Computed values

TlHBr2, (100) film, about 7 Å thick (on the ordered crystal's own axes) | WC | ionization energy 6.07 eV
TaNbAs2 [Imm2], neutral Nb vacancy, under -2.4% of biaxial strain in the (001) plane ({001} on the underlying tetragonal axes), 36-atom cell, from the pure elements | MACE-MPA-0 (machine-learned potential) | defect formation energy 1.55 eV
Ag₂CdGeTeS₃ [P1] | PBEsol | mean electron mass 0.09 m_e
LaFeAl₂O₆ [R3] | DSH (remark: not the ground state) | computed widest gap near the Fermi level 5.682 eV | computed gap between filled and empty levels 5.682 eV | largest spin moment on one atom 4.374 μB
Ga₂Al₄AsSb₅ [P3m1], magnesium-for-aluminum substitution (Mg_Al) (site 2 of 4), 1 in every 16 substituted | DSH (remark: doubtful) | computed widest gap near the Fermi level 0.587 eV | net spin moment of the cell 0.000 μB | largest spin moment on one atom 0.000 μB
Pb₅SSe₃Te [Cm], neutral lead-on-selenium antisite (Pb_Se) (site 3 of 3), cell size N_atoms = 30 | rev-vdW-DF2+SOC (remark: doubtful) | net spin moment of the cell 0.107 μB | largest spin moment on one atom 0.009 μB
WTiO4 [I-4m2], N substituting for O (next to 2 Ti and 1 W), 5% N | r2SCAN (remark: doubtful: the cells may differ in a second way, such as a distortion that only some of them made, so their differences needn't come from the stated change) | density of states within about 0.4 eV of the Fermi level 0.271 states/eV per atom
WPt14Pd [P4/mmm] | HSE06 | density of states within about 0.4 eV of the Fermi level 0.887 states/eV per atom
VPt3 [Pm-3m], Fe substituting for Pt, 1 in 24 | r2SCAN (remark: doubtful: the run may have ended in a false, metastable or unconverged electronic or spin state) | substitution energy 0.65 eV
Ni4Al [Imma], (001) surface, 11.9 Å film | HSE06 | computed band gap 0.00 eV
NbPd₁₄Ag [P4/mmm], neutral niobium-on-palladium antisite (Nb_Pd) (site 5 of 5), cell size N_atoms = 32 | LDA | density of states within about 0.4 eV of the Fermi level 0.875 states/eV per atom
GeSi₁₁ [C222] | HSE06 | computed widest gap near the Fermi level 1.106 eV | computed gap between filled and empty levels 1.106 eV
Co₃Al [I4/mmm] | HSE06 | net moment 1.30 μB/atom
ZrCuAl₂ [P4/mmm], neutral zirconium-on-copper antisite (Zr_Cu), 32-atom supercell, elemental reference states | SG4 (remark: doubtful: it includes the strain energy of another functional's geometry) | defect formation energy 0.66 eV
HfAlC2 [P4/mmm], (110) surface, 11.3 Å film | MGGAC | density of states within about 0.2 eV of the Fermi level 0.580 states/eV per atom
cubic AlP | HSE06 | computed widest gap near the Fermi level 2.337 eV | computed gap between filled and empty levels 2.337 eV; vs measured: band gap = 2.43 eV
GeBiSbTe4 [C2/m], sheet, 1 layer | LDA (remark: doubtful) | hole mass (harmonic mean over directions) 0.475 m_e
ZnInAlTe₄ [I4̄] | DD-r2SCANH | computed widest gap near the Fermi level 2.197 eV | computed gap between filled and empty levels 2.197 eV
HfPtPd2Te8 [P3m1], neutral Te vacancy (site 1 of 8), 36-atom cell, from the pure elements | PBEsol | defect formation energy 1.28 eV
Cu₂ZnI₄ [I4̄2m] | r2SCAN+D3(BJ)-ATM | volume 30.6 Å³/atom
Cu2SiS3 [Imm2] | PET-OMat-S+D3(BJ) (machine-learned potential) | shear modulus (Hill average) 34.60 GPa | Young's modulus (Hill average) 92.19 GPa | Poisson's ratio (Hill average) 0.332 | longitudinal speed of sound in a polycrystal 5.817 km/s | transverse speed of sound in a polycrystal 2.916 km/s | elastic Debye temperature 378.0 K
In₃Ga₂As₂PSb₂ [C2] | r2SCAN | volume 28.0 Å³/atom
Rb₂CuAuCl₆ [I4/mmm], (100) face, film thickness 14.0 Å | HSE06 | computed smallest direct gap 1.582 eV
CsO₄Br [I4₁/amd], (001) face, film thickness 14.8 Å | HSE12s | ionization energy 8.97 eV
half-Heusler ZrRuSb, (110) face, film thickness 19.9 Å | HISS | work function 3.92 eV
Ga2Al6As5Sb3 [Cm], neutral Sb-on-As antisite (site 3 of 5), 48-atom cell, from the pure elements | vdW-DF3-opt1 (remark: doubtful: it includes the strain energy of another functional's geometry) | defect formation energy 0.62 eV
Hg₂Zn₄STe₅ [Cm], neutral zinc vacancy (V_Zn) (site 4 of 4), 36-atom supercell, elemental reference states | SG4 (remark: doubtful: it includes the strain energy of another functional's geometry) | defect formation energy 2.42 eV
CdZn₃S₃Se [P3m1], neutral sulfur vacancy (V_S) (next to 3 Cd and 1 Zn), cell size N_atoms = 32 | HSE06 | computed widest gap near the Fermi level 2.390 eV | computed gap between filled and empty levels 2.390 eV
Ge₃Si₃N₈ [P3], gallium-for-germanium substitution (Ga_Ge) (site 1 of 2), 1 in every 6 substituted | r2SCAN | computed widest gap near the Fermi level 3.451 eV | computed gap between filled and empty levels 0.211 eV
AgZn₂Ga [P4/mmm], (110) face, film thickness 4.8 Å | r2SCAN | mean distance to the nearest neighbour 2.704 Å | distance between the film's outermost nuclei 2.681 Å | shortest distance between two atoms 2.687 Å
NiSeS [P2₁3], (001) face, film thickness 8.5 Å | PBEsol | surface energy 0.39 J/m2
Ta₅Au [Cmmm], (100) face, film thickness 6.9 Å | HSE06 | work function 4.23 eV